A surface Zr atom (bonded to 6 O, and to N of the adsorbate; 1.3 Å below the adsorbate-free surface's top heavy atom) beside intact adsorbed SiH(NMe2)3 on hydroxylated (-111) surface of monoclinic ZrO2 with 4.5 bridging OH groups per nm² (adsorbate coverage of 0.75 per nm²) was studied in HSE06 ΔSCF on r2SCAN+rVV10 geometries (remark: its lab check passed, but had no case like this; a bond of the surface opens; less sure for a transition metal in a compound), where its ΔBE(Zr 3d5/2) vs. the substrate peak equals 0.23 eV.